{"compound": "hexagonal Nb3AlC2", "space_group": "No. 194", "system": "+2% isotropic strain within the (0001) plane", "method": "CHGNet 0.3.0 (machine-learned potential)", "strain energy Es [meV per atom]": 4.538, "⟨σ∥⟩ (tension positive) [GPa]": 2.903}
{"compound": "orthorhombic Ag5Cl3I2", "space_group": "No. 71", "system": "+1% isotropic strain within the (001) plane", "method": "HSE06@PBE", "computed direct band gap [eV]": 1.871}
{"compound": "tetragonal Cu2FCl", "space_group": "No. 123", "system": "under 8 GPa", "method": "r2SCAN", "computed electronic band gap [eV]": 0.2}
{"compound": "GeSnS2Se2", "system": "sheet, -1.2% uniaxial strain along a shortest lattice vector", "method": "r2SCAN", "a [angstrom]": 3.596, "lattice constant b [angstrom]": 6.319, "average nearest-neighbor distance ⟨dNN⟩ [angstrom]": 2.504, "thickness excluding van der Waals radii [angstrom]": 3.113, "shortest center-to-vertex distance in the S coordination polyhedron [angstrom]": 2.427, "distance from S to its farthest first-shell neighbor [angstrom]": 2.564}
{"compound": "rhombohedral ZrNb4C2N3", "space_group": "No. 166", "method": "PET-MAD-S 1.6 (machine-learned potential)", "remark": "without LO-TO splitting", "top zone-centre optical mode [cm^-1]": 603}
{"compound": "tetragonal Ti2GaAl", "space_group": "No. 123", "system": "+0.75% isotropic strain within the (001) plane", "method": "MACE-MPA-0 (machine-learned potential)", "strain energy Es [meV per atom]": 0.857, "⟨σ∥⟩ (tension positive) [GPa]": 1.148}
{"compound": "cubic VNi3N", "space_group": "No. 221", "method": "LAK", "density of states within about 0.2 eV of the Fermi energy [states/eV per atom]": 0.878, "spin polarization around the Fermi energy [%]": 20.96, "largest local spin magnetic moment μ_spin [Bohr magnetons]": 2.222}
{"compound": "BaClBr", "space_group": "P4/nmm", "method": "MACE-MPA-0 (machine-learned potential)", "volume per atom [Å^3/atom]": 34}
{"compound": "HfNb3O8", "space_group": "Pmmm", "system": "-0.8% biaxial strain in the (001) plane", "method": "r2SCAN", "a [angstrom]": 2.997, "lattice constant b [angstrom]": 6.810, "cell length c [angstrom]": 6.968, "volumetric mass density [g/cm³]": 6.834, "average nearest-neighbor distance ⟨dNN⟩ [angstrom]": 2.020, "shortest center-to-vertex distance in the Hf coordination polyhedron [angstrom]": 2.041}
{"compound": "monoclinic Pd2Ni2PtSi3", "space_group": "No. 6", "method": "PBE", "heat of formation [eV atom⁻¹]": -0.4}
{"compound": "trigonal SnWS4", "space_group": "No. 156", "method": "rev-vdW-DF2", "density of states within about 0.2 eV of the Fermi energy [states/eV per atom]": 0.230}
{"compound": "Fe3NiTi2O8", "space_group": "C2/c", "method": "r2SCAN", "largest local spin magnetic moment μ_spin [Bohr magnetons]": 3.640}
{"compound": "monoclinic Ga4AsPSb2", "space_group": "No. 6", "method": "PBE", "volumetric mass density [g/cm³]": 5.032, "average nearest-neighbor distance ⟨dNN⟩ [angstrom]": 2.489, "a [angstrom]": 5.895, "lattice constant b [angstrom]": 4.187, "cell length c [angstrom]": 8.401, "lattice angle β of the conventional cell [degrees]": 90.04}
{"compound": "tetragonal CaAl2ZrO6", "space_group": "No. 123", "method": "MACE-MPA-0 (machine-learned potential)", "K0 [GPa]": 189}
{"compound": "cubic lead iron tantalate", "space_group": "No. 225", "system": "ferromagnetic configuration", "method": "optB86b-vdW+U", "net magnetization [μB per atom]": 0.5}
{"compound": "As", "system": "sheet", "method": "r2SCAN", "a [angstrom]": 3.575, "average nearest-neighbor distance ⟨dNN⟩ [angstrom]": 2.479, "thickness excluding van der Waals radii [angstrom]": 1.373}